Calculated properties

PET-OMAD-S (machine-learned potential) gives Pb3ZnSTe3 in Amm2 a Hill shear modulus of 16.62 GPa, a Hill Young's modulus EH of 42.85 GPa, a Poisson's ratio (Voigt–Reuss–Hill average) of 0.289, a polycrystalline P-wave velocity of 2.755 km s⁻¹, a polycrystalline shear wave velocity of 1.500 km s⁻¹ and a ΘD (elastic) of 158.6 K.

MACE-MPA-0 (machine-learned potential) gives HgCd3S2Te2 in P3m1 a Hill shear modulus of 13.26 GPa, a Hill Young's modulus EH of 35.72 GPa, a c11 of 56.76 GPa, a c12 of 31.21 GPa, a c13 of 27.06 GPa and a c33 of 65.37 GPa.

DFT (PBEsol) gives HgZn2S2Te in Imm2 a Hill shear modulus of 21.49 GPa, a Hill Young's modulus EH of 57.80 GPa, a Poisson's ratio (Voigt–Reuss–Hill average) of 0.345, a polycrystalline P-wave velocity of 3.859 km s⁻¹, a polycrystalline shear wave velocity of 1.879 km s⁻¹ and a ΘD (elastic) of 218.6 K.

MACE-MPA-0 (machine-learned potential) predicts that Sr2Fe2OS2H2 in I4/mmm has a Hill shear modulus of 25.99 GPa, a Hill Young's modulus EH of 65.70 GPa, a c11 of 107.6 GPa, a c12 of 25.14 GPa, a c13 of 24.66 GPa and a c33 of 64.87 GPa.